crystal, space group, theory, bulk modulus [GPa]
Y₅Pd₄Ga, P4/mmm, r2SCAN, 90
Sr3RuN3, P63/m, r2SCAN, 65
CuSn(SO₄)₂, P-1, r2SCAN, 62
Sr2Cu6P5, I4/mmm, r2SCAN, 99